Computed values

* adsorbate-free Al(111), surface Al atom (bonded to 8 Al, and to F of the adsorbate; 0.1 Å above the adsorbate-free surface's top heavy atom) beside the adsorbed product of the step WF5* → WF4* + F* (earlier: WF6 dissociates at its bond to F), surface coverage 0.91 nm⁻²: PBEsol ΔSCF on r²SCAN+rVV10 geometries (remark: its lab check passed, but had no case like this; not fully relaxed in its magnetic state; may be in another magnetic state; the product may have lower forms) Al 2p3/2 BE (vs. E$_F$, one-point calibration to experiment) 73.08 eV, Al 2p3/2 binding energy shift relative to the substrate peak 0.44 eV
* Si$_2$Zr (Cmcm, #63), point defect Hf$_\text{Zr}$: RPBE on r²SCAN geometries (remark: not checked against measurements) heat of solution of hafnium (references: bulk Hf and bulk Zr) 0.31 eV
* the aqueous equilibrium [B(C2H3O2)(OH)2] + H2O ⇌ [B(C2H3O2)(OH)3]⁻ + H⁺, ligand, in any protonation state: acetate: ωB97M-V/SMD//B3LYP-D4 with 12 explicit outer waters (remark: this method missed its lab check; the method's mean absolute error on like measurements is 1.6 log units) dissociation constant (pKa, 25 °C) 0.5, standard Gibbs energy of reaction (Δ$_r$G°) at 25 °C 2.8 kJ/mol
* Si(100)-(2×1), with one Br on each dimer atom, etch step (*Si)2(*SiBr)SiBr + H(g) → (*Si)(*SiBr)SiHBr + *Si• (H• breaking the Si-Si back bond), 1.18 nm² cell: rev-vdW-DF2//r²SCAN+rVV10 (remark: not checked against measurements) adsorption energy of the unreacted molecule (negative = exothermic) -0.08 eV, reaction energy from the separated reactants to the product -0.89 eV